Compound	Symmetry	Method	Remark	Mixing energy relative to GaAl₃B₂N₆ and GaSc₃B₂N₆ in the Cm structure [meV per atom]
GaScAl₂B₂N₆	Cm, #8	vdW-DF-cx	doubtful: it includes the strain energy of another functional's geometry	-26.05